Computed values

1. zinc-blende GaP in F-43m, S on P's site next to a vacancy of Ga, charge 0, spin 1, about C3v symmetry, nucleus: P with 4 Ga at 2.36 to 2.38 Å, 3.93 Å from the atom with the most spin, mean of 6 alike: PBEsol on HSE06 geometries (remark: the isotropic part lacks core polarization; in a test radical the isotropic part was over 25% off the all-electron value) A_iso(³¹P) 13.2 MHz, dipolar ³¹P hyperfine coupling T (A∥ = A_iso + 2T) 8.36 MHz